magnesium monoxide (MgO), Zn_Mg center, charge +1, spin 1/2, about D2h symmetry, nucleus: Zn with 6 O at 2.02 to 2.13 Å, part of the defect, 2.02 Å from the atom with the most spin; r2SCAN on HSE06 geometries (remark: the isotropic part lacks core polarization); ⁶⁷Zn isotropic hyperfine interaction A_iso: -53.9 MHz; b(⁶⁷Zn) (hyperfine convention A∥ = a + 2b): 14.9 MHz
alpha-Al2O3 [R-3c], Zn on Al's site next to Zr on Al's site, charge -1, spin 1/2, about C1 symmetry, nucleus: Al with 6 O at 1.78 to 2.01 Å, 3.64 Å from the atom with the most spin; HSE06 hybrid DFT (remark: the isotropic part lacks core polarization); ²⁷Al principal hyperfine constant Aii (smallest in magnitude): 24.0 MHz; intermediate-magnitude principal value of the ²⁷Al hyperfine tensor: 24.1 MHz; largest-magnitude principal component of A(²⁷Al): 27.7 MHz
diffusion of the pair of substitutional Mn and a vacancy on Ti sites along the (131) twin boundary in C54 TiSi2, with a the shortest axis and c the longest; RPBE (remark: not checked against measurements; a lower path may exist); energy barrier to migration along [101̄]: 3.68 eV; activation energy for in-plane migration normal to [101̄]: 4.21 eV; lowest-direction migration energy relative to bulk: -0.13 eV; migration barrier in the easiest direction minus the bulk's, plus the segregation energy: -1.31 eV
α-cristobalite SiO₂(101) with a single-silanol density of 4.9 nm⁻², reaction Mg-O-H* + InMe3 → Mg-O-InMe2* + CH4 (next cycle's ligand exchange; following O-H* + MgCp2 → O-Mg(C5H5)* + CpH and then O-Mg(C5H5)* + H2O → O-Mg(OH)* + CpH; the grafted Mg is bonded to two O and one OH of the surface), 1.63 nm² cell; r2SCAN+rVV10 (remark: the reference surface relaxed to a lower form; the starting fragment isn't quite the equation's); length of the newly formed In–O bond in the product: 2.18 Å
solid La(C9H15O2)3(phen) (C9H15O2 has SMILES CC(C)C(=O)C=C([O-])C(C)C), molecular crystal, space group P21/c, 4 formula units per primitive cell, hypothetical packing copied from the Dy analogue; rev-vdW-DF2 (remark: this method missed its lab check on differences between like compounds; this functional's sublimation energies depend on the pseudopotentials); electronic energy change on sublimation (no vibrational terms): 199.2 kJ/mol; latent heat of sublimation at 298 K, estimated by subtracting 2RT from the static energy: 194.3 kJ/mol; energy required to separate the crystal into isolated molecules frozen at their crystal geometry: 223.0 kJ/mol; energy change on relaxing an isolated molecule from its crystal geometry: -23.8 kJ/mol
[Au(C₂H₈N₂)(OH)(H₂O)]²⁺(aq), square planar, singlet, ligand bound by 2 amine N; ligand, in any protonation state: ethylenediamine; B3LYP-D4/C-PCM with no outer waters; shortest Au–N bond length to the ligand's amine N donors: 2.023 Å; longest Au–amine N bond length: 2.073 Å; Au–O distance to the hydroxido ligand: 1.974 Å; Au–Ow bond distance: 2.067 Å
adsorbate-free amorphous InGaZnO₄, one impact of a neutral 15 eV Ar atom, incident along the normal, on a line that passes 0.86 Å from O 2.0 Å below the top and 1.02 Å from Zn 2.0 Å below the top, slab at 0 K, depths below the host's highest atom, negative above it; r2SCAN molecular dynamics (remark: the total energy wasn't well conserved; one trajectory, not a mean; a learned potential made the glass); E_kin of the slab at 64.7 fs: 7.16 eV; E_kin of the slab at 82.7 fs: 4.93 eV; E_kin of the slab at 100.7 fs: 5.09 eV; E_kin of the slab at 118.7 fs: 4.94 eV; E_kin of the slab at 136.7 fs: 4.39 eV; E_kin of the slab at 178.7 fs: 4.86 eV
V_Ge center in the near-interface region of SiO₂-on-Si₀.₇₅Ge₀.₂₅(110) with Si₀.₇₅Ge₀.₂₅ strained in plane to Si, 4.8 Å into the Si0.75Ge0.25 from interface 1, at a site bonded to 1 Ge + 3 Si; TASK (remark: one site in one model; the carrier is trapped on other atoms nearby; the same calculation in HSE06 missed its lab check); ε(-1/-2) − E_VBM, Si₀.₇₅Ge₀.₂₅: 0.48 eV
intermediate in the aqueous cleavage of the Si-H bond of Si(SiH3)3-H (a cluster model of silicon) by HF2⁻, 4 further explicit waters, etchant at 1 mol/L, associative path; at this point: adduct; ωB97M-V/SMD//B3LYP-D4; Si(central)–H(leaving) Wiberg index: 0.91; intrinsic atomic orbital partial charge on the central silicon atom: 0.34 e; leaving-hydrogen IAO charge: -0.15 e; Wiberg bond order of the new Si–F bond: 0.25
gas-phase ligand exchange between Rh(hfac)(CO)₂ and AlCl₃ yielding RhCl(CO)₂ and Al(hfac)Cl₂, hfac: hexafluoroacetylacetonate; transition-state theory with Eckart tunneling on PBE0-D3(BJ)//ωB97X-D3(BJ) (remark: not checked against measurements; in ωB97M-V at 300 °C it's limited by collisions, so only an upper bound; overstated, as the saddle lies below the reactants; the pair may be trapped as a complex); log10(k∞/cm³ molecule⁻¹ s⁻¹) at 100 °C: -9.7; log10(k∞/cm³ molecule⁻¹ s⁻¹) at 200 °C: -9.6; log10(k∞/cm³ molecule⁻¹ s⁻¹) at 300 °C: -9.9; log10(k∞/cm³ molecule⁻¹ s⁻¹) at 400 °C: -10.6
initially clean diamond(100)-(2×1) with symmetric dimers after adsorption of 4.0 Cl atoms per nm², 1.01 nm² cell; r2SCAN+rVV10 (remark: r2SCAN+rVV10's magnetism here may be an artefact); mean net atomic charge (Bader) of added Cl with 1 C neighbors: -0.22 e; d(Cl-C), mean for added Cl bonded to 1 C: 1.766 Å
beta-Ga2O3 [C2/m], Ca on Ga's site next to Li on Ga's site, charge -2, spin 1/2, on the Ga site with 4 O at a mean 1.84 Å and the Ga site with 6 O at a mean 2.00 Å, about C1 symmetry, nucleus: Ga with 4 O at 1.78 to 1.89 Å, 3.01 Å from the atom with the most spin; PBEsol on HSE06 geometries (remark: the sign means little, as η is near 1); nuclear quadrupole coupling constant (NQCC) of gallium-69: 23.6 MHz
amorphous Si2N2O with 1.7 NH2, 3.4 OH and 3.4 NH per nm², after adsorbing 6.8 HF per nm², reaction HF(g) → HF(surface, split or whole), 1.18 nm² cell; RPBE//r2SCAN+rVV10 (remark: not checked against measurements; a rebuilt layer, which a real surface needn't reach; its edge-sharing tetrahedra may be unusually reactive; one patch of a glass that a learned potential made; the starting surface has a lower form); average ΔE of reaction over the coverage range from zero to the present coverage: -1.32 eV; mean reaction energy between 5.1 nm⁻² and this coverage: -1.26 eV
reaction Ni(acac)2* + H* → Ni(acac)* + Hacac* on Ni/Si-terminated NiSi(010) (axes b < a < c), Hacac: acetylacetone (enol), acac: acetylacetonate; harmonic transition-state theory on rev-vdW-DF2 (remark: this method missed its lab check on barriers; the surface itself rearranges; only an estimate, as no saddle converged); log10 of the reverse reaction rate per site in s⁻¹ at unit coverages and 300 °C: 2.9
Co at the Σ9 (221)[1-10] symmetric tilt grain boundary in fcc Rh, substituting for Rh, 1.15 solute atoms per nm²; PBEsol + Landauer transport (remark: the same calculation in r2SCAN missed its lab check on pure metals' clean boundaries; what a magnetic solute adds depends strongly on the functional; may not be converged); excess specific resistance relative to the clean boundary: 0.001 fΩ m²; resistance-area product: 0.408 fΩ m²; mean electron reflection probability: 47.8 %; Landauer–Büttiker conductance per unit area: 1.171 ×10¹⁵ S/m²
elementary step Si₃H₈* → SiH₃SiH₂* + SiH₃* over the Si termination of Mo₃Si(110) in the presence of preadsorbed iodine (5.9 atoms/nm²), 1.35 nm² cell; harmonic transition-state theory on optB88-vdW//rev-vdW-DF2 (remark: the same calculation in rev-vdW-DF2 missed its lab check on clean surfaces' barriers; it may split as it lands; the layer rearranges into a higher form than its reference, and a lower one may exist; no saddle, and the path may rise further); log10 of the forward rate constant in s⁻¹ at 200 °C: -8.7; log10 of the forward rate constant in s⁻¹ at 300 °C: -5.5; log10 of the forward rate constant in s⁻¹ at 400 °C: -3.3
reaction Ir(C2H4)2(Cp)* + H* → Ir(C2H4)2* + CpH* on Ir(211) precovered with 5.5 H per nm², 1.82 nm² cell; rev-vdW-DF2 (remark: this method missed its lab check on clean surfaces' barriers; an adsorbate's ring lies on the surface, and has nearly left its metal; an earlier saddle may be higher); Ea relative to separately adsorbed reactants: 0.66 eV
aluminium nitride (AlN), Y_Al–V_N, charge +2, spin 1/2, about Cs symmetry, nucleus: Al with 4 N at 1.88 to 1.94 Å, 2.95 Å from the atom with the most spin, mean of 2 alike; HSE06 hybrid DFT (remark: rough, as it's sensitive to the k-mesh; the isotropic part lacks core polarization); a_iso(²⁷Al): 12.3 MHz; ²⁷Al anisotropic hyperfine constant b (A∥ = a + 2b): 0.60 MHz
interstitial-type H defect near the boundary of non-crystalline La₂O₃ on non-crystalline HfO₂, 0.1 Å into the amorphous La2O3 from interface 1, bonded to 1 O at charge +1, bonded to 1 Hf + 2 La at charge -1, Fermi level at the VBM of amorphous La2O3, against H2 molecules; r2SCAN meta-GGA (remark: one site in one model; not checked against measurements); E_form(q = +1): -2.28 eV; E_form(q = -1): 2.58 eV
adsorbate-free W(110), band of the W-O stretch of O bonded to Mo and three W (mixed with the Mo-O stretch of O bonded to Mo and three W; the highest in wavenumber of 3 such; one mode per cell) at the reacting site after the step MoO2Cl* → MoO2* + Cl* (earlier: MoO2Cl2 dissociates at its bond to Cl), 1.1 nm² cell; rev-vdW-DF2 (remark: not checked against measurements; other bonds also changed, which the equation doesn't show; the product may have lower forms); out-of-plane IR intensity per cell: 1.2 km/mol
amorphous oxide with a metal composition of In:Ga:Zn = 1:4:1, Ga atom (bonded to 4 O; 3.74 Å from the defect) at an O vacancy holding one H (charge +1; as H on metal; the missing O was bonded to 2 Ga and 1 Zn; nearest metals Ga at 1.9 Å, Ga at 1.9 Å, Zn at 2.3 Å, Zn at 3.6 Å and Zn at 3.7 Å); r2SCAN meta-GGA (remark: such values missed their lab check; a learned potential made the glass); ⁷¹Ga NMR quadrupolar coupling parameter C_Q: 22.0 MHz; η (EFG): 0.08
monoclinic hafnium dioxide, In_Hf–Hᵢ, net spin 0 μB at charge 0 and 1 μB at charge -1; HISS + one-dimensional multiphonon theory with HSE06 coupling (remark: one charge is never the lowest (negative U); from an extrapolated curve; such values missed their lab check badly, and real capture can be far faster); direct non-radiative multiphonon capture cross-section for electrons at 300 K, defect initially in charge state 0: 1.5e-16 cm²
adsorbate-free Ru(0001), band of the umbrella of CH3 bonded to three Ru (3 modes per cell) at the reacting site after the step AlMe2* → AlMe* + Me* (earlier: AlMe3 monomer dissociates at its bond to Me), 1.0 nm² cell; rev-vdW-DF2 (remark: such values missed their lab check in r2SCAN+rVV10; one Me had left the Al atom beforehand, which the equation doesn't show; the product may have lower forms); intensity-weighted ⟨ν̃_harm⟩: 1151 1/cm
[Co(C₈H₄O₄)(H₂O)₅] in water, octahedral, quartet, ligand bound by 1 carboxyl O; ligand, in any protonation state: phthalate; B3LYP-D4/C-PCM with 12 explicit outer waters; mean length of the Co–O bonds to the ligand's carboxyl donors: 2.073 Å; average Co–OH₂ bond length: 2.151 Å; number of solute–outer water hydrogen bonds with the solute as donor: 7; hydrogen-bond number NHB (donor: outer waters, acceptor: solute): 8
monoclinic zirconium oxide, Cᵢ center, net spin 0 μB at charge +2 and 1 μB at charge +1; HSE06 + one-dimensional multiphonon theory (remark: one charge is never the lowest (negative U); from an extrapolated curve; other routes probably dominate; depends on where the coupling is taken; such values missed their lab check badly, and real capture can be far faster); direct non-radiative multiphonon capture cross-section for electrons at 300 K, defect initially in charge state +2: 1.7e-15 cm²; direct non-radiative multiphonon capture cross-section for electrons at 150 K, defect initially in charge state +2: 3e-15 cm²; direct non-radiative multiphonon capture cross-section for electrons at 450 K, defect initially in charge state +2: 1.3e-15 cm²; Cn (300 K, direct multiphonon capture, defect charge q = +2 before capture): 1.1e-08 cm³/s; apparent activation energy for thermally activated electron capture, from σn(T) near 300 K, capture at charge +2: -0.02 eV
ordered Hf₀.₅Zr₀.₅O₂ [No. 4], Feᵢ center, an ordered alloy; DD-RSH-CAM (remark: this charge state isn't settled); distance between Fe and its nearest neighbor O in the +6 charge state: 1.80 Å; distance between Fe and its nearest neighbor O in the +4 charge state: 1.82 Å; distance between Fe and its nearest neighbor O in the +3 charge state: 1.91 Å; distance between Fe and its nearest neighbor O in the +2 charge state: 1.96 Å; distance between Fe and its nearest neighbor O in the +1 charge state: 1.95 Å; distance between Fe and its nearest neighbor O in the 0 charge state: 1.93 Å
gallium mononitride (GaN), P_N–Beᵢ, charge +1, spin 1/2, about Cs symmetry, nucleus: Ga with 4 N at 1.93 to 1.94 Å, 4.57 Å from the atom with the most spin; DD-PBE0 on HSE06 geometries (remark: this charge is never the stable one); nuclear quadrupole coupling constant (NQCC) of gallium-69: -4.30 MHz; net spin within the atom's Voronoi cell: 0.008 electrons
vacancy-compensated Mg-doped Hf₀.₇₅Zr₀.₂₅O₂ (monoclinic, P21/c) with 6.25% Mg on cation sites and 3.12% vacancies on O sites, stress-free, one quasi-random Hf23Zr7Mg2O62 cell; HSE06 hybrid DFT (remark: not checked against measurements); shortest axis of the pseudocubic unit cell: 5.135 Å; intermediate pseudo-cubic cell parameter: 5.155 Å; longest pseudocubic lattice constant: 5.297 Å
amorphous In-Ga-Zn oxide (In:Ga:Zn = 5:1:3), Zn atom (bonded to 5 O; to 4 O without the defect; 2.77 Å from the defect) at interstitial H (charge -1; as a hydroxyl; nearest metals Ga at 2.3 Å, Zn at 2.4 Å, In at 2.7 Å, Zn at 2.8 Å and In at 2.9 Å); r2SCAN meta-GGA (remark: not checked against measurements; a learned potential made the glass; it may ionize in a larger cell; metals trap two of the electrons, and in HSE06 such forms are almost never as stable as charge +1; includes a lasting rearrangement of the glass; without the cell's charged background, about 0.2 eV higher per unit of positive charge; with the core hole its sign may differ); initial-state Zn 1s core-level shift (CLS) from the mean Zn binding energy in the defect-free film: 0.15 eV; initial-state ΔBE(Zn 1s) vs. the same atom without the defect: -0.18 eV
(100) surface of molybdenum, initially bare, with 10.1 sulfur atoms added per square nanometer, recoil ejection of S from the surface, kick along the outward normal to the S atom, which has 4 S-Mo bonds to the surface and is outermost, 0.79 nm² cell at 0 K, one trajectory after a recoil of 5.7 eV; r2SCAN molecular dynamics; magnetic moment from the spin density inside the S's atomic spheres at a simulation time of 9.22 fs: 0.00 μB; magnetic moment from the spin density inside the S's atomic spheres at a simulation time of 20.33 fs: 0.00 μB; magnetic moment from the spin density inside the S's atomic spheres at a simulation time of 35.26 fs: 0.00 μB; magnetic moment from the spin density inside the S's atomic spheres at a simulation time of 52.57 fs: 0.79 μB; magnetic moment from the spin density inside the S's atomic spheres at a simulation time of 77.73 fs: 0.93 μB; magnetic moment from the spin density inside the S's atomic spheres at a simulation time of 111.7 fs: 0.97 μB
amorphous oxide with a metal composition of In:Ga:Zn = 2:1:2, H atom (neighbours In at 1.79 Å (which has 5 O), In at 1.98 Å (5 O); nearest O at 2.47 and 2.52 Å) at an O vacancy with one H 3.8 Å away (charge 0; as H on metal; the missing O was bonded to 2 In and 1 Zn; the metals nearest to the vacant site are Zn at 1.6 Å, Ga at 1.8 Å, Zn at 2.2 Å, Zn at 3.1 Å and In at 3.1 Å); HSE06 on r2SCAN geometries (remark: not checked against measurements; a learned potential made the glass; this form is never the stable one in HSE06); ¹H Fermi contact hyperfine coupling: 7.9 MHz; weakest principal hyperfine coupling to the hydrogen-1 nucleus: 6.9 MHz; ¹H A-tensor principal value (middle by absolute value): 7.2 MHz; A_max(¹H) (hyperfine principal value of largest magnitude): 9.5 MHz
Si(100)-(2×1):F with one F on each dimer atom, etch step (*Ge)(*Si)SiF2 + F(g) → (*Ge)SiF3 + *Si• (F• breaking the Si-Si back bond; once the site has reacted with 1 F2; Ge in place of one of the site's Si neighbours), 1.18 nm² cell; RPBE//r2SCAN+rVV10 (remark: not checked against measurements; the path was followed in a higher electronic state); reaction energy relative to the separated reactants: -3.78 eV